- Bi4Sb2Te9, sheet: LAK (remark: doubtful: it includes the strain energy of another functional's geometry) E_form -0.1 eV atom⁻¹
- In3PAsSb in Cm, #8: MACE-MPA-0 (machine-learned potential) E_form -0.2 eV atom⁻¹
- ordered Hf0.5Zr0.5Si in Pmn21, #31: PBEsol E_form -1.0 eV atom⁻¹
- TeSe in C2: PBE E_form 0.0 eV atom⁻¹